monoclinic (P21/c) ZrO2 with Ga on 12.5% of the cation sites and F on 6.25% of the anion sites (stress-free, one quasi-random Zr28Ga4O60F4 cell) was studied in LDA (remark: not checked against measurements), where its energy relative to the polar Pca21 phase equals -31.4 meV per formula unit. Within r2SCAN+rVV10, tetragonal (P42/nmc) HfO2 with Si on 9.38% of the cation sites (stress-free, one quasi-random Hf29Si3O64 cell) (remark: this method missed its lab check; the polar phase is strongly distorted; the tetragonal cell is distorted, and is tetragonal only on average) is found to have an energy relative to the polar Pca21 phase of -50.1 meV per formula unit. Within PBEsol, Pbcn-phase ZrO2 with Sn substituting 25% of the cations (zero stress, one Zr24Sn8O64 special quasirandom structure (SQS)) (remark: not checked against measurements) is found to have an energy relative to the polar Pca21 phase of 14.6 meV per formula unit. gadolinium- and tantalum-codoped HfO2, space group Pbcn (No. 60), cation-site fractions 3.12% Gd and 3.12% Ta (zero stress, one Hf30GdTaO64 special quasirandom structure (SQS)) was studied in r²SCAN (remark: not checked against measurements), where its energy relative to the polar Pca21 phase equals 17.1 meV per formula unit. ZrO2:Al,Y (antipolar Pbca, Al = 6.25% of cations, Y = 6.25% of cations, compensating V_O = 3.12% of O sites) (zero stress, one Zr28Al2Y2O62 special quasirandom structure (SQS)) was studied in r²SCAN (remark: not checked against measurements; a more distorted form of the stress-free polar phase is lower), where its energy relative to the polar Pca21 phase equals -13.2 meV per formula unit. the tetragonal polymorph of HfO2 (P42/nmc) with 3.12% of its cation sites taken by Al and 3.12% by Nb (zero stress, one Hf30AlNbO64 special quasirandom structure (SQS)) was studied in PBEsol (remark: the same calculation in r2SCAN+rVV10 missed its lab check; the tetragonal cell has distorted in this method), where its energy relative to the polar Pca21 phase equals 49.5 meV per formula unit. tin-doped monoclinic ZrO2, S.G. P21/c, 6.25% cation-site doping, 3.12% of O sites vacant and uncompensated (zero stress, one Zr30Sn2O62 special quasirandom structure (SQS)) was studied in PBEsol (remark: not checked against measurements), where its energy relative to the polar Pca21 phase equals -32.1 meV per formula unit. Ba-doped, O-deficient tetragonal ZrO2 (P42/nmc) with Ba on 6.25% of cation sites and compensating vacancies on 3.12% of O sites (zero stress, one Zr30Ba2O62 special quasirandom structure (SQS)) was studied in HSE06 on r2SCAN+rVV10 geometries (remark: the same calculation in r2SCAN+rVV10 missed its lab check; the tetragonal cell is distorted, and is tetragonal only on average), where its energy relative to the polar Pca21 phase equals -12.2 meV per formula unit. t-phase (P42/nmc) ZrO2 with Ge dopants on 3.12% of cation sites and non-charge-compensating vacancies on 3.12% of O sites (zero stress, one Zr31GeO62 special quasirandom structure (SQS)) was studied in HSE06 on r2SCAN+rVV10 geometries (remark: the same calculation in r2SCAN+rVV10 missed its lab check), where its energy relative to the polar Pca21 phase equals 12.1 meV per formula unit. Within LDA, tetragonal (P42/nmc) Hf0.5Zr0.5O2 (stress-free, one quasi-random Hf16Zr16O64 cell) (remark: the same calculation in r2SCAN+rVV10 missed its lab check) is found to have an energy relative to the polar Pca21 phase of 39.2 meV per formula unit. Al-doped, O-deficient tetragonal ZrO2 (P42/nmc) with Al on 6.25% of cation sites and compensating vacancies on 1.56% of O sites (zero stress, one Zr30Al2O63 special quasirandom structure (SQS)) was studied in PBEsol (remark: the same calculation in r2SCAN+rVV10 missed its lab check), where its energy relative to the polar Pca21 phase equals 0.0 meV per formula unit. Within HSE06 on r2SCAN+rVV10 geometries, yttrium- and niobium-codoped HfO2, space group Pbcn (No. 60), cation-site fractions 3.12% Y and 3.12% Nb (zero stress, one Hf30YNbO64 special quasirandom structure (SQS)) (remark: not checked against measurements) is found to have an energy relative to the polar Pca21 phase of -6.0 meV per formula unit. Y,Ce-codoped t-HfO2 (P42/nmc) with 12.5% Y and 6.25% Ce on the cation sublattice and 3.12% of O sites vacant for charge compensation (zero stress, one Hf26Y4Ce2O62 special quasirandom structure (SQS)) was studied in HSE06 on r2SCAN+rVV10 geometries (remark: the same calculation in r2SCAN+rVV10 missed its lab check; the polar phase is strongly distorted; the tetragonal cell is distorted, and is tetragonal only on average), where its energy relative to the polar Pca21 phase equals 3.6 meV per formula unit. tetragonal P42/nmc ZrO2 with Sc substituting 6.25% of the cation sites and F substituting 3.12% of the anion sites (zero stress, one Zr30Sc2O62F2 special quasirandom structure (SQS)) was studied in HSE06 on r2SCAN+rVV10 geometries (remark: the same calculation in r2SCAN+rVV10 missed its lab check), where its energy relative to the polar Pca21 phase equals 37.5 meV per formula unit. Mg-doped antipolar orthorhombic Pbca Hf0.5Zr0.5O2 with 3.12% Mg on the cation sites and 1.56% charge-compensating O vacancies on the O sites (zero stress, one Zr16Hf15MgO63 special quasirandom structure (SQS)) was studied in PBEsol (remark: not checked against measurements), where its energy relative to the polar Pca21 phase equals -10.8 meV per formula unit. antipolar Pbca Hf0.5Zr0.5O2 with cation-site fractions of 12.5% W and 6.25% compensating vacancies (zero stress, one Zr14Hf12W4O64 special quasirandom structure (SQS)) was studied in r²SCAN (remark: not checked against measurements; the polar phase is strongly distorted), where its energy relative to the polar Pca21 phase equals 24.5 meV per formula unit.